Simulation summary

Mg3V2O8 in R-3m was studied in derived from AMSET without the carriers' screening of phonons (r²SCAN's bands fitted to HSE06's, with spin-orbit coupling), and from the phonons' Boltzmann equation (r²SCAN), where its dimensionless figure of merit at 900 K, optimised over electron concentration, with the phonon thermal conductivity scaled from 300 K equals 0.030. Within r2SCAN meta-GGA, K6NaMg7H8F13 in Pmm2, no. 25 is found to have a volume of 12 Å³/atom. Within r2SCAN meta-GGA, RbHg3Cd3GeAs3S12 in R3, no. 146 is found to have an E_f of -0.5 eV atom⁻¹. ordered Ba0.75Sr0.25Si2 in P-3m1, no. 164 was studied in r2SCAN meta-GGA, where its bulk modulus B equals 56 GPa. TlAgS in Pnma, no. 62 was studied in r2SCAN meta-GGA, where its computed minimum direct energy gap equals 0.65 eV. Within r2SCAN meta-GGA, CaIn2O4 in Fd-3m, no. 227 is found to have a volume of 14 Å³/atom. Within r²SCAN+rVV10, from the Fermi surface, HgIn6Te4 in P-1 is found to have an average Drude plasma frequency of 3.62 eV. YAu2O4 in I41/a was studied in DFT (PBEsol), where its magnetic moment equals 0.0 μ_B/atom. Pa3Ge in Pm-3m, no. 221 was studied in DFT (PBEsol), where its G equals 54 GPa and its elastic modulus (E) equals 140 GPa. Within Boltzmann equation in r²SCAN, Ti2SiN in P6_3/mmc, no. 194 (temperature: 300) is found to have an average phonon broadening relative to mode frequency at room temperature from the BTE with the r2SCAN functional of 1.10 % and a fractional contribution of intermode tunnelling to κph at room temperature from the phonon Boltzmann equation in r2SCAN of 1.00 %. Within r2SCAN meta-GGA, PtAg4 in I4/m, no. 87 is found to have a volume of 17 Å³/atom. The (22-1) surface of RaPtH3 in C2/c was studied in r²SCAN+rVV10, where its E_surf equals 0.5 J/m². Within r²SCAN+rVV10, Al11O15N in P1, no. 1 is found to have a magnetic moment of 0.0 μ_B/atom. PbCu2O2 in I4_1/acd, no. 142 (temperature: 300) was studied in Boltzmann equation in PET-MAD, on a structure that the potential relaxed and DFT didn't, where its isotropic average of the lattice thermal conductivity κl at room temperature from MLP-based BTE calculations equals 0.67 W/m·K, its lattice contribution to the thermal conductivity at room temperature, maximum over all directions (Boltzmann transport, machine-learnt potential) equals 0.73 W/m·K, its lattice thermal conductivity along the least conductive direction at room temperature (BTE, machine-learned potential) equals 0.56 W/m·K, its ratio of maximum to minimum directional lattice thermal conductivity at room temperature from the Boltzmann transport equation with a machine learning interatomic potential equals 1.31, its MLIP-BTE average κ_lat at room temperature with no isotope scattering equals 0.67 W/m·K and its MLIP-predicted mean relative line width of the phonon modes at room temperature from the Peierls-Boltzmann equation equals 6.17 %. Within r²SCAN+rVV10, ordered Cs2Si2Te1.5Se3.5 in P2_13, no. 198 is found to have a magnetic moment of 0.0 μ_B/atom. Within r²SCAN+rVV10, NaInBi in P4/nmm, no. 129 is found to have an E_f of -0.2 eV atom⁻¹. Zr2TiN4 in I-42d, no. 122 was studied in r²SCANh, where its computed minimum direct energy gap equals 1.25 eV, its density equals 6.36 g/cm3 and its E_compound − E_competing phases equals 151 meV/atom. Sr2Sn in Pnma, no. 62 was studied in optB88-vdW, where its density equals 4.35 g/cm3 and its E_compound − E_competing phases equals -61 meV/atom. Experiment gives it a density of 4.29 g/cm³ (NiSiTi type, X-ray diffraction). Within r²SCAN with independent particles and HSE06's gap, LiLuTiO4 in Pnma, no. 62 is found to have a reciprocal dispersive power of 27.5. NaLiCuAsS4 in I-4 was studied in r²SCAN+rVV10, where its computed minimum direct energy gap equals 1.75 eV. Within r2SCAN meta-GGA, Ti4RuOs3 in Im-3m, no. 229 is found to have a computed electronic band gap of 0.0 eV. Within r2SCAN meta-GGA, MgCN2 in R-3m, no. 166 (temperature: 300) is found to have a κL along c at room temperature (r2SCAN-BTE) of 28.41 W/m·K. Within DFT (PBEsol), HfNb6Mo5 in P3m1, no. 156 is found to have a logarithmic average phonon frequency ω_log of 18.2 meV, an intrinsic London penetration depth of 38 nm, a coherence length ξ of the defect-free superconductor of 378 nm, a superconducting gap variation over the Fermi surface of 31 % and a λep⟨(ħω)²⟩ of 217 meV². Within r²SCAN+rVV10, LiSb2S4 in Fd-3m, no. 227 is found to have a plasma frequency along the a axis of 2.34 eV, a Drude plasma frequency for E ∥ b of 2.34 eV, a plasma frequency along the c axis of 2.34 eV and a largest plasma energy ħω_p along any direction of 2.34 eV. Within r2SCAN meta-GGA, NiBe2 in Fd-3m, no. 227 (spin-orbit: if heavy) is found to have a r2SCAN logarithmically averaged phonon energy ħω_log, with the spin-orbit coupling correction if any of 34.7 meV, a clean-limit London penetration depth (r2SCAN, with any spin-orbit correction) of 38 nm, an intrinsic coherence length ξ0 (r²SCAN, SOC-corrected where applicable) of 569 nm and a product λ⟨ω²⟩ of EPC constant and mean square phonon frequency in r2SCAN, with any SOC correction of 948 meV². CaMg4SnBi2 in Amm2 was studied in strained cells' levels (r²SCAN, without spin-orbit coupling), where its conduction-band deformation potential equals 1.6 eV. PtTe2 in R-3m, no. 166 (spin-orbit: if heavy) was studied in the bands' velocities (r²SCAN, with PBEsol's spin-orbit correction), where its plasma energy ħω_p calculated with r2SCAN, including any SOC shift equals 1.72 eV. The (001) facet of BeAl2Ta2O9 in Cc, no. 9 was studied in r2SCAN meta-GGA, where its E_surf equals 1.4 J/m². BaPb3Fe2Nb2O12 in Pmn21 was studied in r²SCAN+U, an upper bound, where its ferroelectric double-well depth equals 7.0 meV/atom and its polarisation switching energy barrier Eb equals 7.0 meV/atom. CdGa2GeAs4 in I-42m, no. 121 was studied in r²SCAN+rVV10, where its magnetic moment equals 0.0 μ_B/atom. NaLiPdH6 in F-43m was studied in r²SCAN+rVV10, where its volume equals 9 Å³/atom. Bi2SeS2 in Pnma was studied in AMSET without the carriers' screening of phonons (r²SCAN's bands fitted to HSE06's, with spin-orbit coupling), where its relative contribution of polar optical phonons to hole scattering in the pure crystal at 900 K equals 95 %, its ratio of the maximum p-type power factor along the best axis to the worst-axis power factor at the same carrier concentration (AMSET, 900 K) equals 2.9, its p-type PF_max (AMSET, best axis, 900 K) equals 6.9 μW/(cm K²), its AMSET electrical conductivity at 900 K for a hole concentration of 10¹⁹ cm⁻³ equals 3 S/cm and its hole mobility at p = 10¹⁹ cm⁻³ and 900 K (AMSET) equals 2 cm²/Vs.